- Cu₄Zn₂Ge₂S₄TeSe₃ in P1, #1: HSE06 energy of mixing from Cu2ZnGeS2Te2 and Cu2ZnGeS2Se2 in the C2 structure 6.455 meV/atom